rocksalt-structured AlN with substitutional Hf (12.5% of cation sites) and charge-compensating cation vacancies (4.17% of cation sites), stress-free, one quasi-random Al40Hf6N48 cell | r2SCAN+rVV10 (remark: this method missed its lab check) | relative energy (wurtzite phase = 0) 204.7 meV per formula unit
zinc blende GaN with Ca on 25% of the cation sites and Ti on 25% of the cation sites, stress-free, one quasi-random Ga24Ca12Ti12N48 cell | HSE06 on r2SCAN+rVV10 geometries (remark: not checked against measurements) | relative energy (wurtzite phase = 0) 117.8 meV per formula unit
layered hexagonal (held flat) GaN, stress-free | r²SCAN (remark: not checked against measurements) | relative energy (wurtzite phase = 0) 495.4 meV per formula unit
erbium-doped zinc blende GaN, 50 at.% on the cation sublattice, stress-free, one quasi-random Ga24Er24N48 cell | DFT-LDA (remark: not checked against measurements) | relative energy (wurtzite phase = 0) 115.8 meV per formula unit
Al<sub>0.67</sub>Sc<sub>0.33</sub>N in the flat-layer P6_3/mmc-type hexagonal structure (planarity imposed), 2.08% of cation sites occupied by Lu, stress-free, one quasi-random Al31Sc16LuN48 cell | r2SCAN+rVV10 (remark: not checked against measurements) | relative energy (wurtzite phase = 0) 72.8 meV per formula unit
cubic zinc-blende GaN with 12.5% of the cations substituted by Zn and 12.5% by Ti, stress-free, one quasi-random Ga36Zn6Ti6N48 cell | DFT-LDA (remark: not checked against measurements) | relative energy (wurtzite phase = 0) -13.6 meV per formula unit
GaN with dual cation substitution by Mg (16.7%) and Si (16.7%) in the layered-hexagonal (h-BN-type) phase, layers held planar, stress-free, one quasi-random Ga32Mg8Si8N48 cell | r2SCAN+rVV10 (remark: not checked against measurements) | relative energy (wurtzite phase = 0) 424.7 meV per formula unit
rock salt Ga0.75Sc0.25N with In on 4.17% of the cation sites, stress-free, one quasi-random Ga34Sc12In2N48 cell | HSE06 on r2SCAN+rVV10 geometries (remark: the same calculation in r2SCAN+rVV10 missed its lab check) | relative energy (wurtzite phase = 0) 533.9 meV per formula unit